First-principles data

Within rev-vdW-DF2//r²SCAN+rVV10, AlCl adsorbed on α-cristobalite SiO2(101) with 4.9 single silanols per nm² (coverage 0.61 per nm², intact) (remark: the same calculation in r2SCAN+rVV10 missed its lab check; at best metastable, as a reacted form is lower in r2SCAN+rVV10) is found to have an adsorption energy (negative if bound) of -0.61 eV.
Within ωB97M-V//r²SCAN+rVV10, GeH$_4$ adsorption on Si(100)-2×1 with a single H on each atom of every dimer (molecular adsorption, coverage 0.85 nm⁻²) (remark: not checked against measurements) is found to have an adsorption energy (negative if bound) of -0.27 eV.